Computed values

CrSeBr in C2/m, spins up-up-down
functional: DFT (LDA)
maximum site-projected spin moment: 2.789 Bohr magnetons
ΔE relative to the FM-initialised state: 66.39 meV per Cr atom

triclinic MnC₁₈N₅H₁₆O₄ in No. 2, uniaxial strain ε = +1.5% along [001]
functional: mBEEF
maximum site-projected spin moment: 3.668 Bohr magnetons

MnTi$_{4}$Se$_{8}$ in C2/m
functional: hybrid DFT (HSE06)
remark: doubtful
maximum site-projected spin moment: 4.177 Bohr magnetons

OsCsF$_{6}$ in R-3m
functional: AM05
maximum site-projected spin moment: 1.955 Bohr magnetons

IrRbSbO$_{6}$ in P312
functional: hybrid DFT (HSE06)
maximum site-projected spin moment: 1.563 Bohr magnetons

Cl₂F₂Ru in Cmmm, constrained to the RuF₂Br₂ lattice
functional: DFT (LDA)
maximum site-projected spin moment: 0.949 Bohr magnetons

VBaNaF$_{6}$ in P312, +0.5% biaxial strain in the (0001) plane
functional: sX-LDA
maximum site-projected spin moment: 1.925 Bohr magnetons

MnIr in P4/mmm, +3.6% shear strain between [110] and [001]
functional: hybrid DFT (HSE06)
remark: doubtful: the result may have an error that comes from the set-up or the analysis
maximum site-projected spin moment: 4.205 Bohr magnetons